Calculated properties

Crystal; Symmetry; Case; Theory; Result
La6SnSb5; C2/m, #12; 119Sn Mössbauer spectrum; r2SCAN+rVV10; "Sn Mössbauer shift δ (w.r.t. CaSnO3 or SnO2) 2.10 mm/s; nuclear quadrupole splitting of Sn -0.17 mm/s"
AgSn2Se4; Fd-3m, #227; 119Sn Mössbauer spectrum; r2SCAN+rVV10; "Sn Mössbauer shift δ (w.r.t. CaSnO3 or SnO2) 2.15 mm/s; nuclear quadrupole splitting of Sn 0.11 mm/s; electric field gradient Vzz at Sn -1.39 ×10²¹ V/m²; asymmetry parameter of the electric field gradient at Sn 0.00"
Zr4SnSiC2; P-6m2, #187; 119Sn Mössbauer spectrum; r2SCAN; "Sn Mössbauer shift δ (w.r.t. CaSnO3 or SnO2) 2.07 mm/s; nuclear quadrupole splitting of Sn 2.64 mm/s; electric field gradient Vzz at Sn -31.9 ×10²¹ V/m²; asymmetry parameter of the electric field gradient at Sn 0.00"
Mg6Sn2Si; Immm, #71; 119Sn Mössbauer spectrum; r2SCAN; "Sn Mössbauer shift δ (w.r.t. CaSnO3 or SnO2) 1.71 mm/s; nuclear quadrupole splitting of Sn 0.16 mm/s; electric field gradient Vzz at Sn -1.91 ×10²¹ V/m²; asymmetry parameter of the electric field gradient at Sn 0.12"
SrMgZnSn2; I-4m2, #119; 119Sn Mössbauer spectrum; r2SCAN; "Sn Mössbauer shift δ (w.r.t. CaSnO3 or SnO2) 1.90 mm/s; nuclear quadrupole splitting of Sn 1.54 mm/s; electric field gradient Vzz at Sn -17.0 ×10²¹ V/m²; asymmetry parameter of the electric field gradient at Sn 0.77"
PdSnTe; Pbca; 119Sn Mössbauer spectrum; r2SCAN; "Sn Mössbauer shift δ (w.r.t. CaSnO3 or SnO2) 2.24 mm/s; nuclear quadrupole splitting of Sn 1.27 mm/s; electric field gradient Vzz at Sn 13.3 ×10²¹ V/m²; asymmetry parameter of the electric field gradient at Sn 0.99"
La3Mg2Au3Sn; Amm2, #38; 119Sn Mössbauer spectrum; r2SCAN; "Sn Mössbauer shift δ (w.r.t. CaSnO3 or SnO2) 1.91 mm/s; nuclear quadrupole splitting of Sn -0.99 mm/s; electric field gradient Vzz at Sn 11.8 ×10²¹ V/m²; asymmetry parameter of the electric field gradient at Sn 0.21"
CsK2Sn2Br7; Imm2, #44; 119Sn Mössbauer spectrum; r2SCAN+rVV10; "Sn Mössbauer shift δ (w.r.t. CaSnO3 or SnO2) 3.82 mm/s; nuclear quadrupole splitting of Sn 0.87 mm/s; electric field gradient Vzz at Sn -9.74 ×10²¹ V/m²; asymmetry parameter of the electric field gradient at Sn 0.67"
SrSnSi; C2/m, #12; 119Sn Mössbauer spectrum; r2SCAN; "Sn Mössbauer shift δ (w.r.t. CaSnO3 or SnO2) 2.01 mm/s; nuclear quadrupole splitting of Sn 1.02 mm/s; electric field gradient Vzz at Sn -12.0 ×10²¹ V/m²; asymmetry parameter of the electric field gradient at Sn 0.41"
Ti8Sn2Sb; C2/m, #12; 119Sn Mössbauer spectrum; r2SCAN; "Sn Mössbauer shift δ (w.r.t. CaSnO3 or SnO2) 1.58 mm/s; nuclear quadrupole splitting of Sn -0.39 mm/s; electric field gradient Vzz at Sn 4.72 ×10²¹ V/m²; asymmetry parameter of the electric field gradient at Sn 0.14"
Nb3Mo3AlSn; R3, #146; 119Sn Mössbauer spectrum; r2SCAN; "Sn Mössbauer shift δ (w.r.t. CaSnO3 or SnO2) 1.39 mm/s; nuclear quadrupole splitting of Sn -0.06 mm/s; electric field gradient Vzz at Sn 0.68 ×10²¹ V/m²; asymmetry parameter of the electric field gradient at Sn 0.00"
Fr2SnTe2Se; C2/m, #12; 119Sn Mössbauer spectrum; r2SCAN+rVV10; "Sn Mössbauer shift δ (w.r.t. CaSnO3 or SnO2) 1.67 mm/s; nuclear quadrupole splitting of Sn 1.09 mm/s; electric field gradient Vzz at Sn -12.0 ×10²¹ V/m²; asymmetry parameter of the electric field gradient at Sn 0.78"
Gd5Sn3; P63/mcm, #193; 119Sn Mössbauer spectrum; r2SCAN; "Sn Mössbauer shift δ (w.r.t. CaSnO3 or SnO2) 1.78 mm/s; nuclear quadrupole splitting of Sn -0.76 mm/s; electric field gradient Vzz at Sn 9.08 ×10²¹ V/m²; asymmetry parameter of the electric field gradient at Sn 0.18"
ScRhPdSn; F-43m, #216; 119Sn Mössbauer spectrum; r2SCAN; "Sn Mössbauer shift δ (w.r.t. CaSnO3 or SnO2) 1.36 mm/s; nuclear quadrupole splitting of Sn 0.00 mm/s"
Sc3ZrSn; P21/m, #11; 119Sn Mössbauer spectrum; r2SCAN; "Sn Mössbauer shift δ (w.r.t. CaSnO3 or SnO2) 1.59 mm/s; nuclear quadrupole splitting of Sn 0.23 mm/s; electric field gradient Vzz at Sn -2.74 ×10²¹ V/m²; asymmetry parameter of the electric field gradient at Sn 0.19"
LaRuSn; C2/m, #12; 119Sn Mössbauer spectrum; r2SCAN; "Sn Mössbauer shift δ (w.r.t. CaSnO3 or SnO2) 1.82 mm/s; nuclear quadrupole splitting of Sn 1.66 mm/s; electric field gradient Vzz at Sn -18.0 ×10²¹ V/m²; asymmetry parameter of the electric field gradient at Sn 0.85"
Y3Rh2Sn; P4/mmm, #123; 119Sn Mössbauer spectrum; r2SCAN; "Sn Mössbauer shift δ (w.r.t. CaSnO3 or SnO2) 2.05 mm/s; nuclear quadrupole splitting of Sn 1.43 mm/s; electric field gradient Vzz at Sn -17.2 ×10²¹ V/m²; asymmetry parameter of the electric field gradient at Sn 0.00"
Y4SnSeS2; P2/m; 119Sn Mössbauer spectrum; r2SCAN; "Sn Mössbauer shift δ (w.r.t. CaSnO3 or SnO2) 1.89 mm/s; nuclear quadrupole splitting of Sn -0.24 mm/s; electric field gradient Vzz at Sn 2.79 ×10²¹ V/m²; asymmetry parameter of the electric field gradient at Sn 0.35"
La4SnSbN; Cmcm, #63; 119Sn Mössbauer spectrum; r2SCAN+rVV10; "Sn Mössbauer shift δ (w.r.t. CaSnO3 or SnO2) 1.84 mm/s; nuclear quadrupole splitting of Sn 0.29 mm/s; electric field gradient Vzz at Sn -3.04 ×10²¹ V/m²; asymmetry parameter of the electric field gradient at Sn 0.94"
Sr2Ni4SnAs3; P-4m2; 119Sn Mössbauer spectrum; r2SCAN; "Sn Mössbauer shift δ (w.r.t. CaSnO3 or SnO2) 1.96 mm/s; nuclear quadrupole splitting of Sn 1.87 mm/s; electric field gradient Vzz at Sn -22.5 ×10²¹ V/m²; asymmetry parameter of the electric field gradient at Sn 0.00"
BaSr2SnCl8; Pmmm, #47; 119Sn Mössbauer spectrum; r2SCAN+rVV10; "Sn Mössbauer shift δ (w.r.t. CaSnO3 or SnO2) 4.40 mm/s; nuclear quadrupole splitting of Sn -0.12 mm/s; electric field gradient Vzz at Sn 1.38 ×10²¹ V/m²; asymmetry parameter of the electric field gradient at Sn 0.37"
Na3La3SnS8; R-3m, #166; 119Sn Mössbauer spectrum; r2SCAN+rVV10; "Sn Mössbauer shift δ (w.r.t. CaSnO3 or SnO2) 1.07 mm/s; nuclear quadrupole splitting of Sn 0.10 mm/s; electric field gradient Vzz at Sn -1.21 ×10²¹ V/m²; asymmetry parameter of the electric field gradient at Sn 0.00"
Mo4GaSnC2; P-6m2; 119Sn Mössbauer spectrum; r2SCAN; "Sn Mössbauer shift δ (w.r.t. CaSnO3 or SnO2) 1.92 mm/s; nuclear quadrupole splitting of Sn 2.15 mm/s; electric field gradient Vzz at Sn -25.9 ×10²¹ V/m²; asymmetry parameter of the electric field gradient at Sn 0.00"
Rb2SnTe3O12; R-3m; 119Sn Mössbauer spectrum; r2SCAN; "Sn Mössbauer shift δ (w.r.t. CaSnO3 or SnO2) -0.07 mm/s; nuclear quadrupole splitting of Sn 0.11 mm/s; electric field gradient Vzz at Sn -1.36 ×10²¹ V/m²; asymmetry parameter of the electric field gradient at Sn 0.00"